- amorphous oxide of In and Zn in the atomic ratio 5:1, O atom (bonded to 3 In and 1 Zn; 2.79 Å from the defect) at interstitial H (charge -1; as H on metal; nearest metals In at 1.8 Å, Zn at 1.9 Å, In at 2.8 Å, Zn at 2.9 Å and In at 2.9 Å): LAK on r2SCAN geometries (remark: such values missed their lab check; a learned potential made the glass; usually not the lowest form at this charge; the sign means little, as η is near 1) quadrupole coupling C_Q of ¹⁷O 1.99 MHz
- amorphous Al2O3 with 7.2 OH per nm², Si atom (in a molecule with no bond to the surface; bonded to 3 H and N; one of 3 alike) of intact adsorbed trisilylamine, coverage 0.90 per nm²: PBEsol ΔSCF on r2SCAN+rVV10 geometries (remark: not checked against measurements; one small patch, and a learned potential made the glass; the surface is metastable, as it has a lower form) core-level Si 2p3/2 binding-energy shift (relative to Si bonded to 3 H and N in gaseous SiH3(NSi2H6)) -1.39 eV
- Nb3Al (Pm-3n), free-standing 0.42 nm diameter [100] nanowire, 4 atoms per repeat, as AlNb3: RPBE on rescaled r2SCAN geometries (remark: not checked against measurements) excess energy over the bulk crystal (0 K) 2.410 eV/atom, excess energy per nominal surface area (0 K) 2.24 J/m²
- reaction ZrHBr3(a) + H(a) → ZrBr3(a) + H2(a) on Al-terminated (110) D0₂₃-ZrAl3: harmonic transition-state theory on RPBE//rev-vdW-DF2 (remark: only an estimate, as no saddle converged) log10 of the forward rate constant in s⁻¹ (200 °C, per site at unit coverages) -2.1, log10 of the forward rate constant in s⁻¹ (300 °C, per site at unit coverages) 0.6, log10 of the forward rate constant in s⁻¹ (400 °C, per site at unit coverages) 2.5, log10 of the backward rate constant in s⁻¹ (300 °C, per site at unit coverages) 4.4
- fourth intermediate in the aqueous cleavage of the Si-N bond of Si(NH2)F2-N(SiH3)2 (a cluster model of silicon nitride) by H2PO4⁻, 3 further explicit waters, etchant at 1 mol/L, associative path; at this point: adduct: B3LYP-D4/C-PCM Si-N distance (bond to the leaving group) 1.825 Å
- wurtzite AlN (P63mc), Si on Al's site next to a vacancy of N, net spin 1 μB at charge -1 and 0 μB at charge -2, in a metastable form at charge -2: HSE06 (remark: one charge is never the lowest (negative U)) mass-weighted displacement ΔQ between the charge states (-1/-2) 1.24 amu^½ Å, largest displacement of an atom between the charge states (-1/-2) 0.11 Å
- aqueous reduction [Cu(C4H4O4)(H2O)5] + e⁻ → [Cu(C4H4O4)(H2O)2]⁻ + 3 H2O, ligand, in any protonation state: succinate: r2SCAN-D4/SMD//B3LYP-D4 with 12 explicit outer waters (remark: the method's mean absolute error on like measurements is 0.30 V) standard reduction potential vs SHE -0.09 V
- amorphous phase of In-Ga-Zn-O with 5:1:3 cation stoichiometry, O atom (bonded to 2 In and 1 Ga; 3.18 Å from the defect) at an O vacancy with one H 2.5 Å away (charge -1; as H on metal; the missing O was bonded to 3 In and 1 Zn; the metals nearest to the vacant site are In at 1.6 Å, In at 1.8 Å, Zn at 2.7 Å, In at 2.7 Å and In at 3.3 Å): r2SCAN (remark: not checked against measurements; a learned potential made the glass; metals trap two of the electrons, and in HSE06 such forms are almost never as stable as charge +1; without the cell's charged background, about 0.2 eV higher per unit of positive charge; with the core hole its sign may differ) initial-state O 1s binding-energy shift (relative to its element's mean in the defect-free film) -0.66 eV, initial-state O 1s binding-energy shift (relative to the same atom without the defect) -0.32 eV
- bilayer of GaSe-type Ga2SSe (Se-Ga-Ga-S from the bottom) on HfS2 in AbC AbbA stacking, anion positions in capital letters, lowest plane first, strained to remove the lattice mismatch: optB86b-vdW (remark: not checked against measurements) valence band maximum relative to the vacuum above -6.245 eV, conduction band minimum relative to the vacuum above -5.474 eV
- HfO2 (Pca21), Sr on Hf's site, net spin 2 μB at charge +2 and 1 μB at charge +1, in a metastable form at charge +1: HSE06 (remark: the same atoms are lower as another defect; from an extrapolated curve; such barriers missed their lab check, and real ones can be far lower) classical capture barrier from the configuration-coordinate curves (hole capture at charge +1) 0.08 eV, Marcus capture barrier (hole capture at charge +1) 0.09 eV
- ZnTe (zinc telluride), As incorporated on the Zn sublattice (AsZn), defects of charge +1, ignoring scattering from mobile carriers: r2SCAN + T-matrix and Boltzmann transport (remark: this method missed its lab check on dopants that give free carriers; the defect's scattering is probably a little low) threshold defect concentration (lowering the lattice thermal conductivity at 300 K by 10%) 4.8e+18 cm⁻³, threshold defect concentration (lowering the lattice thermal conductivity at 300 K by 50%) 9.3e+19 cm⁻³
- reaction TiCl4(g) + 11/2 SiH4(g) → TiSi2(s) + 1/2 SiCl2(g) + 3 SiH3Cl(g) + 13/2 H2(g): RPBE//rev-vdW-DF2 (remark: this method missed its lab check, putting depositions too far uphill) electronic reaction energy 1.01 eV, reaction free energy with each gas at 1 bar (200 °C) -1.01 eV, reaction free energy with each gas at 1 bar (300 °C) -1.39 eV, reaction free energy with each gas at 1 bar (400 °C) -1.79 eV
- HCHO* → HCO* + H* on Ru(0001) precovered with 2.9 PF3/nm², periodic surface cell of 1.02 square nanometres: rev-vdW-DF2 C-H distance in the transition state (breaking bond) 1.51 Å, magnitude of the transition state's imaginary frequency (rigid slab) 681 cm-1, net Bader charge on the adsorbate in the transition state -0.53 e, zero-point correction to the forward barrier -0.15 eV
- the aqueous cleavage of the Al-N bond of Al(NH2)2(NH3)-NHAl(NH2)2(NH3) (a cluster model of AlN) by water, 3 further explicit waters, in pure water, hydrolysis: ωB97M-V/C-PCM//B3LYP-D4 (remark: this method missed its lab check; the change with temperature is unreliable; the metal has fewer neighbors than in many solids, so may react far more easily than its film; the metal may hold too few waters; ωB97M-V's barriers on metals are below measured ones; forms with a further bridge, which can be much lower, were left out) log10 of the Eyring rate per bond in s⁻¹ (80 °C, in pure water) 8.2, log10 of the Eyring rate per bond in s⁻¹ (160 °C, in pure water) 9.1
- CH2CHCH2 adsorbed on Si-terminated NiSi2(111) precovered with 5.2 CH3 per nm², 1.15 nm² cell: r2SCAN+rVV10//rev-vdW-DF2 (remark: the same calculation in rev-vdW-DF2 missed its lab check on clean surfaces) formation energy (against CH4(g) and H2(g)) 2.90 eV, change in adsorption energy from the clean surface (positive if weaker) 0.48 eV
- Si (silicon), N–O defect pair (N_i–O_i), total magnetic moment 1 μB for q = 0 and 0 μB for q = -1: DD-r2SCAN (remark: one charge is never the lowest (negative U); such barriers missed their lab check, and real ones can be far lower) classical capture barrier from the configuration-coordinate curves (electron capture at charge 0) 0.01 eV, Marcus capture barrier (electron capture at charge 0) 0.01 eV, Marcus capture barrier (hole capture at charge -1) 0.87 eV
- Zr(NMe2)4 adsorbed on GaN(0001), with OH on three in four of the top Ga atoms and H2O on the rest, coverage 0.95 per nm², intact: r2SCAN+rVV10 (remark: the slab has an unscreened polarization field; the surface is metastable, as it has a lower form; at best metastable, as a reacted form is lower in r2SCAN+rVV10) net Bader charge on the adsorbate 0.15 e, vacuum level shift on adsorption -0.06 eV
- aqueous [Hf(C5H7O2)2(H2O)4]²⁺, square antiprismatic, singlet, ligand bound by 4 carbonyl O; ligand, in any protonation state: acetylacetonate: B3LYP-D4/C-PCM with no outer waters highest harmonic wavenumber 3817 cm-1
- sphalerite (zinc sulfide), Cl at an interstitial site (Cl_i): HSE06 (remark: a lower state may be missing; the host's gap may be too narrow; this method missed its lab check) transition level above valence band (+1/-1) 1.79 eV, transition level below conduction band (+1/-1) 1.58 eV
- amorphous In2O3, In atom (with a share of the trapped electrons; neighbours O at 2.09, 2.21, 2.30 and 2.38 Å; nearest metal In at 3.06 Å; 1.84 Å from the defect) at an O vacancy with one H 2.8 Å away (charge -1; as H on metal; the missing O was bonded to 4 In; the metals nearest to the vacant site are In at 1.8 Å, In at 2.1 Å, In at 2.1 Å, In at 2.6 Å and In at 3.7 Å): HSE06 ΔSCF on r2SCAN geometries (remark: not checked against measurements; a learned potential made the glass; it may ionize in a larger cell; metals trap two of the electrons, and in HSE06 such forms are almost never as stable as charge +1; without the cell's charged background, about 0.2 eV higher per unit of positive charge) core-level In 3d binding-energy shift (relative to its element's mean in the defect-free film) -0.44 eV
- GaAs (gallium arsenide), Sn incorporated on the As sublattice (SnAs), total magnetic moment 1 μB for q = 0 and 0 μB for q = -1: HSE06 (remark: such energies were too low in their lab check) vertical emission energy if radiative (electron capture at charge 0) 0.95 eV, vertical photoionization energy (hole release from charge 0) 0.40 eV
- MgO (magnesium oxide), N incorporated on the O sublattice (NO), total magnetic moment 1 μB for q = +2 and 2 μB for q = +1: HISS (remark: one charge is never the lowest (negative U); a lower electronic state was found; one vibration describes it poorly; from an extrapolated curve; such values missed their lab check) Huang Rhys factor (charge +2, from the geometry of charge +1) 22
- a-GeO2, reaction Ge-O + NH3 → Ge-NH2 + H-O of one molecule with one Ge-O bond, attack on the Ge of an GeO4 unit at one 1.77 Å bond chosen for a low saddle point, leaving O shared by 2 Ge with a bridging angle of 114°: rev-vdW-DF2 on r2SCAN+rVV10 geometries (remark: not checked against measurements; a learned potential made the glass) energy of the molecule beside the bond before it reacts (relative to the free gas and the empty glass) -0.64 eV
- AlCTi2 (#194), MAX-phase structure under uniaxial tensile stress along [2-1-10], lateral and shear stresses relaxed to zero: r2SCAN volume change (at 15% tensile strain) 9.1 %, volume change (at 17.5% tensile strain) 10.4 %, volume change (at 20% tensile strain) 11.1 %, volume change (at 21.2% tensile strain) 10.9 %, volume change (at 22.5% tensile strain) 8.5 %
- amorphous oxide of In and Zn in the atomic ratio 1:2, In atom (bonded to 5 O; 3.95 Å from the defect) at an O vacancy holding two H (charge +2; as one H on metal and a hydroxyl; the missing O was bonded to 2 In and 2 Zn; nearest metals In at 2.1 Å, Zn at 2.1 Å, Zn at 2.4 Å, In at 2.8 Å and Zn at 3.0 Å): LAK on r2SCAN geometries (remark: such values missed their lab check, which had only other elements; a learned potential made the glass) quadrupole coupling C_Q of ¹¹⁵In -237 MHz
- otherwise clean InAs(110), reaction H* + H* → H2(g) (recombinative desorption) at two bonded surface atoms (In-H and As-H), 1.57 nm² cell: RPBE//r2SCAN+rVV10 (remark: r2SCAN+rVV10 missed its lab check on barriers) activation barrier 1.24 eV, reverse barrier (from the adsorbed products) 1.55 eV
- bare GaSb(110) slab, etch step HF(g) → F (on 1 Ga) + H (on 1 Sb) (HF splitting its H-F bond, starting over Ga and Sb), lateral cell size: 1.58 nm²: transition-state theory on r2SCAN+rVV10 (remark: not checked against measurements) log10 of the rate of crossing the barrier in s⁻¹ (from the gas at 1 Torr, per free site, 25 °C) 3.9, log10 of the rate of crossing the barrier in s⁻¹ (from the gas at 1 Torr, per free site, 250 °C) 3.5, log10 of the rate of crossing the barrier in s⁻¹ (from the gas at 1 Torr, per free site, 600 °C) 3.4, log10 of the rate constant of crossing the barrier in s⁻¹ (from the adsorbed state, 25 °C) 5.9, log10 of the rate constant of crossing the barrier in s⁻¹ (from the adsorbed state, 250 °C) 8.6, log10 of the rate constant of crossing the barrier in s⁻¹ (from the adsorbed state, 600 °C) 10.0
- α-cristobalite SiO2(101) with a single-silanol density of 4.9 nm⁻², band of the bend of OH bonded to Si (mixed with the bend of OH bonded to Ge; the highest in wavenumber of 3 such; one mode per cell) at the reacting site before the step Ge-O-H* + Hf(NMe2)4 → Ge-O-Hf(NMe2)3* + HNMe2 (earlier: GeCl4 binds at O-H and loses Cl as HCl, then H2O replaces the grafted group's Cl with OH, releasing HCl (three times)), slab model with a cell area of 1.6 nm²: PBEsol (remark: not checked against measurements; rough, from few k-points) infrared intensity (per cell, summed over both in-plane directions) 1.6 km/mol
- gaseous CHF2CF2, name: 1,1,2,2-tetrafluoroethyl radical: binary-encounter-Bethe (BEB) theory on G0W0 levels//ωB97X-D3(BJ) (remark: this method missed its lab check) peak total electron-impact ionization cross section 8.16 Å²
- β-Si3N4(0001) with 6.0 NH2 and 6.0 NH per nm², band of the symmetric N-H stretch of weakly hydrogen-bonded NH2 bonded to Hf and Si (the lower in wavenumber of 2 such; one mode per cell) at the reacting site after the step N-HfCl2(NH2)* + NH3 → N-HfCl(NH2)2* + HCl (earlier: HfCl4 binds at N-H and loses Cl as HCl, then NH3 replaces the grafted group's Cl with NH2, releasing HCl), 1.5 nm² cell: PBEsol (remark: not checked against measurements; the product may have lower forms) infrared intensity (per cell, field normal to the surface) 32 km/mol
- gaseous SeH(NHtBu), name: (tert-butylamido)hydridoselenium: binary-encounter-Bethe (BEB) theory on Hartree-Fock orbitals with an ωB97M-V threshold (remark: not checked against measurements) electron-impact ionization rate coefficient (Maxwellian electrons, kT = 2 eV) 5.1e-16 m³/s, electron-impact ionization rate coefficient (Maxwellian electrons, kT = 3 eV) 3.7e-15 m³/s, electron-impact ionization rate coefficient (Maxwellian electrons, kT = 5 eV) 2.3e-14 m³/s, electron-impact ionization rate coefficient (Maxwellian electrons, kT = 10 eV) 1.2e-13 m³/s
- Si2CN4 (Aea2), Ru on Si's site, with chemical potentials relative to the elements of 0 eV for Ru and -2.98 eV for Si: r2SCAN with HSE06 band edges (remark: the host itself is unstable; the chemical potentials are unsure; an unsure finite-size correction; not checked against measurements) formation energy with Fermi level at valence band top (charge -3) 15.92 eV, formation energy with Fermi level at valence band top (charge -4) 22.24 eV